Q: What does DFT (LDA) give for rhombohedral Hf3 Se1 Te2 [R32, rhombohedral]?
A: The formation energy per atom is -0.92 eV per atom.

Q: What does SCAN give for trigonal Cu1 F6 Mg1 Na1 [P312, trigonal]?
A: The cell volume per atom is 11.9 Å3/atom.

Task: estimate the DFT-PBEsol result for tetragonal Cd1 P1 Pt5 [P4/mmm, tetragonal] (remark: without LO-TO splitting).
Answer: highest Γ-point phonon frequency 338 cm⁻¹

Task: estimate the MACE-MPA-0 (machine-learned potential) result for tetragonal Ga5 Ir1 La1 [P4/mmm, tetragonal].
Answer: elastic stiffness coefficient c44 57.15 GPa, Voigt-Reuss-Hill Poisson ratio ν_VRH 0.234, longitudinal sound speed in the polycrystalline material 4.403 km s⁻¹, transverse elastic wave velocity in the polycrystal 2.594 km s⁻¹ and θ_D from elastic constants 314.9 K

Task: estimate the LAK result for cubic V1 W4 Zr1 [F-43m, cubic].
Answer: density of states within about 0.2 eV of the Fermi energy 0.530 states/eV per atom

Task: estimate the DFT-PBEsol result for stannite Cu₂ZnGeTe₄ (under uniaxial strain of -1.5% in the [110] direction) (remark: without LO-TO splitting).
Answer: highest Γ-point phonon frequency 223 cm⁻¹

Task: estimate the DFT-HSE06 result for hexagonal B1 Ga1 Ti1 [P-6m2, hexagonal] (-0.5% (0001) biaxial strain) (remark: without LO-TO splitting).
Answer: highest Γ-point phonon frequency 660 cm⁻¹

Task: estimate the HSE06+D3(BJ) result for Ti2Pt2S6TeSe [Cm] (on the lattice of Sn2Pt2S6TeSe).
Answer: calculated minimum direct band gap 0.729 eV

Q: What does DFT-HSE06 give for orthorhombic Ag1 Ba1 Ga3 [Fmm2, orthorhombic]?
A: The calculated energy band gap is 0.00 eV.

Task: estimate the HSE06+D3(BJ) result for hexagonal Hf3 S8 W1 [P-6m2, hexagonal].
Answer: wavenumber of the lowest-lying optical phonon at the Brillouin zone centre (negative if imaginary) 16.36 cm⁻¹

Q: What does DFT-HSE06 give for trigonal Al3 As3 Ga1 Sb1 [P3m1, trigonal]?
A: The cell volume per atom is 24.5 Å3/atom.

Task: estimate the MACE-MPA-0 (machine-learned potential) result for Zr2V3Cr [R-3m] (remark: doubtful: it relaxed to a cell whose proportions differ from the given one's by over 8%).
Answer: cell volume per atom 16.3 Å3/atom

Q: What does DFT-HSE06 give for InAl3P3As [P3m1]?
A: The calculated minimum direct band gap is 2.354 eV.

Task: estimate the DFT-HSE06 result for LaTiN2 [R-3m].
Answer: density of states within about 0.2 eV of the Fermi energy 0.232 states/eV per atom and Fermi-surface average of v_F 7.799 10⁵ m/s

Task: estimate the DFT-r2SCAN result for hexagonal Au1 Ba2 Cu1 [P6₃/mmc, hexagonal] (under uniaxial strain of -1.5% in the [1-100] direction).
Answer: cell volume per atom 38.1 Å3/atom

Task: estimate the DFT-HSE06 result for orthorhombic Mo1 Pt1 Ru1 W1 [Ama2, orthorhombic].
Answer: formation energy per atom -0.02 eV per atom